(100) Pt4Cu3 surface [I4/mmm], 4.1 Å slab | r2SCAN+SOC (remark: doubtful: it includes the strain energy of another functional's geometry) | surface energy 2.06 J/m2
Ni3N [P6322], (11-20) surface, 4.5 Å film | GAM (remark: doubtful: it includes the strain energy of another functional's geometry) | surface energy 1.56 J/m2
Rh8Ni [I4/mmm], (001) surface, 3.8 Å film | r2SCAN | surface energy 2.60 J/m2
(100) Pt5Ag4 surface [I4/mmm], 8.5 Å slab | r2SCAN+SOC | surface energy 1.76 J/m2
(010) NiAgCu2Al6 surface [Cm], 6.2 Å slab | HSE06 (remark: doubtful: it includes the strain energy of another functional's geometry) | surface energy 1.17 J/m2
(001) RuRh2 surface [I4/mmm], 22.7 Å slab | LDA (remark: doubtful: it includes the strain energy of another functional's geometry) | surface energy 2.86 J/m2
Ba2Si [Pnma], (010) surface, 7.9 Å film | r2SCAN+SOC (remark: doubtful: it includes the strain energy of another functional's geometry) | surface energy 0.53 J/m2
(100) Cs2Tl3Cl5 surface [C2/m], 20.0 Å slab | PET-OMat-S (machine-learned potential) | surface energy 0.18 J/m2
(11-20) SrGa5 surface [P6/mmm], 4.6 Å slab | PBEsol | surface energy 0.69 J/m2
(110) YAlSi surface [I4_1md], 5.7 Å slab | LDA | surface energy 1.34 J/m2
CrRu5Al4 [P4/mmm], (110) surface, 8.4 Å film | AM05 (remark: doubtful: it includes the strain energy of another functional's geometry) | surface energy 2.78 J/m2
(11-20) MgSc2Au4In surface [R-3m], 4.7 Å slab | SOGGA (remark: doubtful: it includes the strain energy of another functional's geometry) | surface energy 1.22 J/m2
(11-20) Ba3AlN3 surface [P6_3/m], 8.0 Å slab | PET-OMat-S (machine-learned potential) | surface energy 0.74 J/m2
(001) Pd2Ge3 surface [Pnma], 12.6 Å slab | vdW-DF2 (remark: doubtful: it includes the strain energy of another functional's geometry) | surface energy 0.85 J/m2
Ba2CaAg2S4 [C2/m], (010) surface, 6.1 Å film | r2SCAN | surface energy 0.95 J/m2
(110) HfZrAg surface [P4/mmm], 9.0 Å slab | HSE06 (remark: doubtful: it includes the strain energy of another functional's geometry) | surface energy 1.98 J/m2
(110) MnSn4Te5 surface [I4], 6.9 Å slab | r2SCAN+rVV10 (remark: not the ground state; doubtful: it includes the strain energy of another functional's geometry) | surface energy 0.35 J/m2
(100) Rb2CuAuCl2Br4 surface [I4/mmm], 3.7 Å slab | HSE06 (remark: doubtful: it includes the strain energy of another functional's geometry) | surface energy 0.10 J/m2
(110) LiScIrSb surface [F-43m], 9.0 Å slab | HISS (remark: doubtful: it includes the strain energy of another functional's geometry) | surface energy 1.21 J/m2
(11-20) Ba2NiCu surface [R3m], 6.4 Å slab | MACE-MPA-0 (machine-learned potential) | surface energy 0.41 J/m2
(100) PtPb2 surface [I4/mcm], 10.5 Å slab | SevenNet-l3i5 (machine-learned potential) | surface energy 0.33 J/m2
(100) FeSO4 surface [Pmn2_1], 11.9 Å slab | r2SCAN (remark: not the ground state) | surface energy 0.47 J/m2
(100) BaZnAl3 surface [I-4m2], 8.9 Å slab | HSE06 (remark: doubtful: it includes the strain energy of another functional's geometry) | surface energy 0.87 J/m2
(100) CaRuCoAs2 surface [I-4m2], 4.0 Å slab | r2SCAN (remark: doubtful: it includes the strain energy of another functional's geometry) | surface energy 1.21 J/m2